Calculated properties

The (210) surface of Ta3Si (P42/n) was studied in DFT (PBEsol), where its work function φ equals 3.96 eV.